Calculated properties

When the CaPd2Zn2 (100) surface in I4/mmm (8.2 Å thick) is calculated with r²SCAN, the ⟨dNN⟩ is 2.602 Å, the film thickness (nucleus to nucleus) is 6.470 Å and the separation of the closest pair of atoms is 2.464 Å.